Computed values

| formula | system | functional | work function [eV] |
|---|---|---|---|
| Ni3GaTe2 | sheet, two layers, turned 180°, Te over Te | r²SCAN+D3(BJ) | 4.4 |